Computed values

HfZrO<sub>4</sub> [Pc, no. 7], vacancy–F defect pair (VHf–FO), ordered alloy / PBE0 (remark: F_O–v_Hf(+1) can rearrange into a lower defect; the host may rearrange around F_O–v_Hf(+1); the host may rearrange around F_O–v_Hf(0); F_O–v_Hf can rearrange into a lower defect) / transition level above valence band (+1/0): 1.53 eV
ZnBeTe2 [Pmn21], interstitial Te / HSE06 / transition level above valence band (+1/0): 0.24 eV / transition level below conduction band (+1/0): 2.39 eV / transition level above valence band (0/-2): 2.35 eV / transition level below conduction band (0/-2): 0.28 eV